cubic aluminum (Al) in Fm3̄m, brittle cleavage along a (111) sheet of Hf solutes occupying Al lattice sites, 3.63 Hf atoms/nm² (1 per 4 primitive surface cells), charge-neutral supercell, cleaved between atomic layers 2.30 Å apart; RPBE on rescaled r2SCAN geometries (remark: not checked against measurements); change in the rigid work of separation per Hf atom (from the pure crystal's) 0.44 eV; peak traction (in rigid separation, estimated at r2SCAN's peak opening) 12.4 GPa; relative change in the peak traction (from the pure crystal's, estimated at r2SCAN's peak opening) 14.6 %